{"compound": "monoclinic AgInSn3 (001)", "space_group": "C2/m", "system": "film 11.6 angstroms in thickness", "method": "DFT (r2SCAN)", "average distance from each atom to its closest neighbor [angstrom]": 2.802, "geometric slab thickness excluding atomic radii [angstrom]": 9.193, "minimum nearest-neighbour distance [angstrom]": 2.729}
{"compound": "orthorhombic Ba2Se3 (010)", "space_group": "Cmc21", "system": "film 4.4 angstroms in thickness", "method": "DFT (PBEsol)", "electron affinity χ [eV]": 2.88}
{"compound": "RbTlCdSe2", "space_group": "C2/m", "system": "(010) surface, 6.6 Å film", "method": "hybrid DFT (HSE06)", "ionization potential [eV]": 4.42}
{"compound": "GdPtSi", "system": "(110) film, about 7 Å thick, with Pd for the outermost Pt", "method": "DFT (PBEsol)", "net spin moment [μ_B/atom]": 2.36}
{"compound": "tetragonal calcium orthostannate", "space_group": "I4/mmm", "method": "hybrid DFT (HSE06)", "calculated energy band gap [eV]": 4.61, "measured": "Ca2SnO4 (Pbam): band gap = 5.05 eV"}
{"compound": "hafnium pentatelluride", "system": "neutral Te vacancy defect (site 3 of 5) in a sheet, Hf-rich environment, 30 atoms per supercell", "method": "DFT (r2SCAN)", "E_form [eV]": 0.56}
{"compound": "trigonal HgSb2", "space_group": "P-3m1", "system": "neutral O at an interstitial site, Sb-rich environment, 27 atoms per supercell", "method": "DFT (PBEsol)", "E_form [eV]": -0.89}
{"compound": "rhombohedral Bi2SbTe (11-20)", "space_group": "R-3m", "system": "film 6.9 angstroms in thickness", "method": "hybrid DFT (HSE06)", "remark": "doubtful: it includes the strain energy of another functional's geometry", "γ_surf [J/m2]": 0.38}